Simulation summary

Compound  Space group  Functional  Result
MgPdSn  P6̄2m, hexagonal  r2SCAN  plasma frequency 5.03 eV; rms Fermi velocity 7.99 ×10⁵ m/s; resistivity times mean free path 16.5 ×10⁻¹⁶ Ω m²; lowest plasma frequency 4.68 eV; highest plasma frequency 5.68 eV; resistivity times mean free path along best axis 12.4 ×10⁻¹⁶ Ω m²
Mg4Ir2GaSi  P-6m2  r2SCAN  plasma frequency 5.23 eV; rms Fermi velocity 5.83 ×10⁵ m/s; resistivity times mean free path 12.7 ×10⁻¹⁶ Ω m²; lowest plasma frequency 2.35 eV; highest plasma frequency 6.19 eV; resistivity times mean free path along best axis 9.95 ×10⁻¹⁶ Ω m²
Li3Au3In2  R3m  r2SCAN  plasma frequency 6.44 eV; rms Fermi velocity 10.2 ×10⁵ m/s; resistivity times mean free path 12.6 ×10⁻¹⁶ Ω m²; lowest plasma frequency 5.61 eV; highest plasma frequency 6.82 eV; resistivity times mean free path along best axis 11.4 ×10⁻¹⁶ Ω m²
Ti₆AgBi  Amm2, orthorhombic  r2SCAN  plasma frequency 1.44 eV; rms Fermi velocity 1.40 ×10⁵ m/s; resistivity times mean free path 35.6 ×10⁻¹⁶ Ω m²; lowest plasma frequency 1.19 eV; highest plasma frequency 1.57 eV; resistivity times mean free path along best axis 29.7 ×10⁻¹⁶ Ω m²
LaIr₂Sn₄  Pnma, orthorhombic  r2SCAN  plasma frequency 2.84 eV; rms Fermi velocity 5.13 ×10⁵ m/s; resistivity times mean free path 33.5 ×10⁻¹⁶ Ω m²; lowest plasma frequency 1.34 eV; highest plasma frequency 4.19 eV; resistivity times mean free path along best axis 16.2 ×10⁻¹⁶ Ω m²
V₂CrAs₄  C2/m, monoclinic  r2SCAN  plasma frequency 2.80 eV; rms Fermi velocity 3.51 ×10⁵ m/s; resistivity times mean free path 23.9 ×10⁻¹⁶ Ω m²; lowest plasma frequency 2.56 eV; highest plasma frequency 3.05 eV; resistivity times mean free path along best axis 20.1 ×10⁻¹⁶ Ω m²
Ca₃PdAg₃  C2/m, monoclinic  r2SCAN  plasma frequency 3.74 eV; rms Fermi velocity 5.90 ×10⁵ m/s; resistivity times mean free path 22.4 ×10⁻¹⁶ Ω m²; lowest plasma frequency 3.40 eV; highest plasma frequency 4.24 eV; resistivity times mean free path along best axis 18.3 ×10⁻¹⁶ Ω m²
V₄AuInC₂  P6̄m2, hexagonal  r2SCAN  plasma frequency 3.25 eV; rms Fermi velocity 3.04 ×10⁵ m/s; resistivity times mean free path 15.2 ×10⁻¹⁶ Ω m²; lowest plasma frequency 2.79 eV; highest plasma frequency 3.45 eV; resistivity times mean free path along best axis 13.0 ×10⁻¹⁶ Ω m²
ErNiGe2  Cmcm  r2SCAN  plasma frequency 4.64 eV; rms Fermi velocity 6.02 ×10⁵ m/s; resistivity times mean free path 14.9 ×10⁻¹⁶ Ω m²; lowest plasma frequency 3.59 eV; highest plasma frequency 5.16 eV; resistivity times mean free path along best axis 12.6 ×10⁻¹⁶ Ω m²
Y2Ni3Zn  P63/mmc  r2SCAN  plasma frequency 3.54 eV; rms Fermi velocity 3.77 ×10⁵ m/s; resistivity times mean free path 15.7 ×10⁻¹⁶ Ω m²; lowest plasma frequency 2.89 eV; highest plasma frequency 4.56 eV; resistivity times mean free path along best axis 10.2 ×10⁻¹⁶ Ω m²
Ti₃Si  Pm3̄m, cubic  r2SCAN  plasma frequency 3.49 eV; rms Fermi velocity 3.06 ×10⁵ m/s; resistivity times mean free path 12.9 ×10⁻¹⁶ Ω m²
NbV₂W  P4/mmm, tetragonal  r2SCAN  plasma frequency 6.10 eV; rms Fermi velocity 4.30 ×10⁵ m/s; resistivity times mean free path 6.12 ×10⁻¹⁶ Ω m²; lowest plasma frequency 4.93 eV; highest plasma frequency 6.60 eV; resistivity times mean free path along best axis 5.13 ×10⁻¹⁶ Ω m²
Sc₆Ag₅Al  Cmmm, orthorhombic  r2SCAN  plasma frequency 3.39 eV; rms Fermi velocity 3.58 ×10⁵ m/s; resistivity times mean free path 16.4 ×10⁻¹⁶ Ω m²; lowest plasma frequency 3.15 eV; highest plasma frequency 3.53 eV; resistivity times mean free path along best axis 15.1 ×10⁻¹⁶ Ω m²
Rh₈SbTe₂  Immm, orthorhombic  r2SCAN  plasma frequency 3.14 eV; rms Fermi velocity 2.62 ×10⁵ m/s; resistivity times mean free path 15.2 ×10⁻¹⁶ Ω m²; lowest plasma frequency 2.85 eV; highest plasma frequency 3.28 eV; resistivity times mean free path along best axis 14.0 ×10⁻¹⁶ Ω m²
La3YAl2  Pmc21  r2SCAN  plasma frequency 1.92 eV; rms Fermi velocity 2.12 ×10⁵ m/s; resistivity times mean free path 30.5 ×10⁻¹⁶ Ω m²; lowest plasma frequency 1.74 eV; highest plasma frequency 2.19 eV; resistivity times mean free path along best axis 26.0 ×10⁻¹⁶ Ω m²
YRuB₄  Pbam, orthorhombic  r2SCAN  plasma frequency 2.77 eV; rms Fermi velocity 4.81 ×10⁵ m/s; resistivity times mean free path 32.7 ×10⁻¹⁶ Ω m²; lowest plasma frequency 2.60 eV; highest plasma frequency 2.88 eV; resistivity times mean free path along best axis 29.2 ×10⁻¹⁶ Ω m²
TbCoSi₃  I4mm, tetragonal  r2SCAN  plasma frequency 4.03 eV; rms Fermi velocity 5.76 ×10⁵ m/s; resistivity times mean free path 18.7 ×10⁻¹⁶ Ω m²; lowest plasma frequency 3.52 eV; highest plasma frequency 4.26 eV; resistivity times mean free path along best axis 18.2 ×10⁻¹⁶ Ω m²
YPtGe  Pnma, orthorhombic  r2SCAN  plasma frequency 4.05 eV; rms Fermi velocity 5.57 ×10⁵ m/s; resistivity times mean free path 17.7 ×10⁻¹⁶ Ω m²; lowest plasma frequency 3.54 eV; highest plasma frequency 4.88 eV; resistivity times mean free path along best axis 12.0 ×10⁻¹⁶ Ω m²
V2RhC  R-3m  r2SCAN  plasma frequency 5.14 eV; rms Fermi velocity 3.64 ×10⁵ m/s; resistivity times mean free path 7.74 ×10⁻¹⁶ Ω m²; lowest plasma frequency 2.80 eV; highest plasma frequency 5.98 eV; resistivity times mean free path along best axis 5.88 ×10⁻¹⁶ Ω m²
Ta6C3N  R3  r2SCAN  plasma frequency 3.25 eV; rms Fermi velocity 3.35 ×10⁵ m/s; resistivity times mean free path 16.8 ×10⁻¹⁶ Ω m²; lowest plasma frequency 3.19 eV; highest plasma frequency 3.38 eV; resistivity times mean free path along best axis 15.3 ×10⁻¹⁶ Ω m²
Sr2AgSi2  C2/m  r2SCAN  plasma frequency 2.45 eV; rms Fermi velocity 3.59 ×10⁵ m/s; resistivity times mean free path 31.7 ×10⁻¹⁶ Ω m²; lowest plasma frequency 1.65 eV; highest plasma frequency 3.17 eV; resistivity times mean free path along best axis 22.0 ×10⁻¹⁶ Ω m²
Ni₇Ir₃Si₄  C2/m, monoclinic  r2SCAN  plasma frequency 3.22 eV; rms Fermi velocity 2.85 ×10⁵ m/s; resistivity times mean free path 15.0 ×10⁻¹⁶ Ω m²; lowest plasma frequency 2.19 eV; highest plasma frequency 4.18 eV; resistivity times mean free path along best axis 9.82 ×10⁻¹⁶ Ω m²
MgAu2Al  P4/mmm  r2SCAN  plasma frequency 8.30 eV; rms Fermi velocity 13.2 ×10⁵ m/s; resistivity times mean free path 9.67 ×10⁻¹⁶ Ω m²; lowest plasma frequency 8.18 eV; highest plasma frequency 8.53 eV; resistivity times mean free path along best axis 9.43 ×10⁻¹⁶ Ω m²
Ca₂Sc₄Bi₃O₂  I4/mmm, tetragonal  r2SCAN  plasma frequency 1.95 eV; rms Fermi velocity 3.21 ×10⁵ m/s; resistivity times mean free path 45.0 ×10⁻¹⁶ Ω m²; lowest plasma frequency 0.56 eV; highest plasma frequency 2.35 eV; resistivity times mean free path along best axis 30.9 ×10⁻¹⁶ Ω m²